DFT results

Task: estimate the HSE06 result for the (11-20) face of Ge4SSnTe4 [R3m, #160] (slab thickness = 8.4 Å).
Answer: theoretical direct band gap 1.162 eV

Q: What does LDA give for neutral V_Se (site 3 of 4) in MoSe8W3 [Pmm2, #25] (24 atoms/cell)?
A: The theoretical maximum gap around the Fermi energy is 0.588 eV and the theoretical highest occupied to lowest unoccupied eigenvalue gap is 0.588 eV.